Calculated properties

## gas-phase reaction ZrCl3(NMe2) → ZrCl2(NMe2) + Cl
PBE0-D3(BJ) results
Zr-Cl distance to the leaving ligand in the reactant: 2.353 Å
total Wiberg-Mayer bond order to the leaving ligand: 0.95
relaxed force constant of the bond that breaks: 220 N/m
Bader charge on the leaving ligand in the reactant: -0.65 e
electronic dissociation energy to unrelaxed fragments: 515 kJ/mol